HSE06 predicts that amorphous In–La mixed oxide, In:La = 5:1 in at.% (remark: a learned potential made the glass; not checked against measurements) has a share of the highest filled state on In of 5 %, a share of the highest filled state on La of 2 % and a share of the highest filled state on O of 94 %.